Calculated properties

r²SCAN gives PbAl2S4 (space group I422) a compression modulus of 43 GPa. r2SCAN+rVV10 predicts that Hg1 Sn1 Sr1 (space group P6_3mc, no. 186) has a compression modulus of 44 GPa. r²SCAN gives Cr1 Gd1 O3 (space group Pnma, no. 62) a compression modulus of 204 GPa. r2SCAN+U gives Co1 O10 P2 V2 (space group P2_1/c, no. 14) a modulus of rigidity of 57 GPa and a Young's modulus of 146 GPa. r2SCAN+rVV10 predicts that Ir7 Pt1 (space group R-3m, no. 166) has a hyperbolic bandwidth of 0.00 eV, a metric chroma (C*) of 0.0, a lightness L* of 89, a colour coordinate a* of 0.00, a b* of 0.0 and a lowest principal plasma energy of 7.22 eV. r²SCAN gives LaMg5Ga2 (space group Immm) a mean atomic volume of 23.1 Å3/atom. HSE06, on the structure from r2SCAN+U predicts that Sr2FeAl3O8 (space group P21) has an electronic dielectric constant of 2.89. As measured, ZnTe (F-43m) has a band gap of 2.25 eV (zinc blende). SCAN predicts that ZnTe (space group F-43m) has a calculated band gap of 1.59 eV. Monte Carlo on r2SCAN's valleys predicts that In1 S3 Si1 (space group P-31m, no. 162) (bands: r2scan, direction: fastest, kelvin: 300, field: 100, length: 50) has an average electron transit velocity for the first 50 nm traveled in a 100 kV/cm field of 1.42 10⁷ cm/s and an electron mobility parallel to the electric field (Monte Carlo) of 250 cm²/(V s). the bands' velocities (r2SCAN, with PBEsol's spin-orbit correction) predicts that Sb1 Sc2 Te1 (space group P6_3/mmc, no. 194) has an unscreened plasma frequency (r2SCAN, spin-orbit corrected where applicable) of 3.18 eV. r²SCAN predicts that γ-Ag2WO4 has a mean atomic volume of 14.6 Å3/atom. r2SCANh, of the electrons alone, at long wavelengths gives scheelite-type LaAsO4 an optical birefringence of 0.016 and an optical index n of 1.890. r²SCAN predicts that C4 Co1 Sc3 (space group Immm, no. 71) has a crystal density of 4.54 g cm⁻³, a signed distance to the hull of all other phases (positive above) of -50 meV atom⁻¹, an atomization energy per atom of 6.44 eV per atom and a density of states at the Fermi energy of 0.26 per eV per atom. r²SCAN predicts that Al1 Fe5 Mn2 (space group I4/mmm, no. 139) has a crystal density of 6.94 g cm⁻³, a signed distance to the hull of all other phases (positive above) of 59 meV atom⁻¹, an atomization energy per atom of 4.22 eV per atom and a density of states at the Fermi energy of 0.40 per eV per atom. r2SCAN+rVV10 predicts that a (110) slab of Ca3 Cu1 N2 O1 (space group P4/mmm, no. 123) has an electron work function of 3.41 eV. r2SCAN with the gap of HSE06, with independent particles gives perovskite GdMnO3 an Im(ñ) of the film at 193 nm of 0.95 and a thin-film refractive index (n) at λ = 193 nm of 2.47.